Computed values

PBE predicts that the (10-10) surface plane of sodium tin antimonide NaSnSb (space group P6_3mc, no. 186) (7.5-Å-thick slab) (remark: doubtful: it includes the strain energy of another functional's geometry) has a surface formation energy of 0.48 J/m2.
LDA predicts that the (001) surface plane of scandium gallium oxide ScGaO3 (space group C2/m, no. 12) (17.6-Å-thick slab) (remark: doubtful: it includes the strain energy of another functional's geometry) has a surface formation energy of 1.75 J/m2.
PBE predicts that the (110) surface of chalcopyrite ZnSnAs2 (space group I-42d) (4.1 Å film) (remark: doubtful: it includes the strain energy of another functional's geometry) has a surface formation energy of 0.44 J/m2.
PBE+D3(BJ) gives a (110)-oriented zincblende magnesium selenide surface (8.4-Å-thick slab) (remark: doubtful: it includes the strain energy of another functional's geometry) a surface formation energy of 0.68 J/m2.